Calculated properties

AsClMg4Se2 (I4/mmm, #139) by r2SCAN+rVV10 -> formation energy -1.34 eV per atom
C6HfTa3V2 (P4mm, #99) by r2SCAN -> formation energy -0.70 eV per atom
ZrAuGa (F-43m) by r2SCAN -> formation energy -0.65 eV per atom
O4SiSn (P6_3, #173) by r2SCAN -> formation energy -2.19 eV per atom
V2Te (I4/mmm) by AM05 -> formation energy 0.05 eV per atom
Ge2N2S (I4/mmm, #139) by r2SCAN -> formation energy 0.26 eV per atom
Ta2Nb3VN6 (P-6m2) by LAK -> formation energy -1.11 eV per atom
H4FeO2Br2 (C2/m) by PBEsol -> formation energy -0.90 eV per atom
Ru3PdAl4 (Pmmm) by TM (remark: doubtful: it includes the strain energy of another functional's geometry) -> formation energy -0.77 eV per atom
BiCs2LaS4 (P2/m, #10) by SG4 (remark: doubtful: it includes the strain energy of another functional's geometry) -> formation energy -1.28 eV per atom
C4TiV3 (Cmmm, #65) by rev-vdW-DF2 -> formation energy -0.66 eV per atom
As6Ga5In2Sb (R3m, #160) by vdW-DF2 (remark: doubtful: it includes the strain energy of another functional's geometry) -> formation energy -0.18 eV per atom
As2Ga5P2Sb (I-4m2, #119) by SOGGA -> formation energy -0.24 eV per atom
TiNb5 (P-6m2) by HSE06 -> formation energy 0.17 eV per atom
BaMoO6SrZn (F-43m, #216) by TM -> formation energy -2.46 eV per atom
Al4AsNP2 (Amm2, #38) by vdW-DF-cx (remark: doubtful: it includes the strain energy of another functional's geometry) -> formation energy -0.56 eV per atom
Cd2Hg4STe5 (P3m1, #156) by AM05 (remark: doubtful: it includes the strain energy of another functional's geometry) -> formation energy -0.22 eV per atom
As3BN4 (P-43m, #215) by HSE06 -> formation energy 1.03 eV per atom
Ge2Pb (I4_1/amd, #141) by optPBE-vdW -> formation energy 0.21 eV per atom
Ta2W4Nb (R-3m) by HSE06 -> formation energy -0.07 eV per atom
CsF6RbTe (P3, #143) by r2SCAN -> formation energy -2.65 eV per atom
L12 TiAl3 (Pm-3m) by RPA@r2SCAN -> formation energy -0.37 eV per atom [observed: TiAl3 (I4/mmm): formation enthalpy -0.369 eV/atom]
double perovskite Ba2ScNbO6 (Fm-3m) by HSE06 -> formation energy -3.25 eV per atom
Al2AsB2P3 (P3m1, #156) by PBEsol -> formation energy -0.17 eV per atom